compound & system & functional & remark & elastic tensor component C11 [GPa] & elastic tensor component C12 [GPa] & elastic tensor component C13 [GPa] & elastic tensor component C33 [GPa] & elastic tensor component C44 [GPa] \\
\hline
wurtzite AlN doped with Si (18.8% of cation sites), charge-compensated by cation vacancies (6.25% of cation sites) & fully relaxed, single Al₃₆Si₉N₄₈ SQS, single domain & HSE06 & not checked against measurements & 380 & 129 & 101 & 348 & 115 \\
wurtzite GaN:Zn (18.8% of cation sites) with compensating N vacancies (6.25% of N sites) & fully relaxed, single Ga₃₉Zn₉N₄₅ SQS, single domain & r2SCAN & not checked against measurements & 288 & 113 & 88 & 312 & 74 \\